First-principles data

Formula	Space group	Functional	Volume [Å³/atom]
NbCo2NiSi5	P3m1	GFN1-xTB (tight binding)	14.6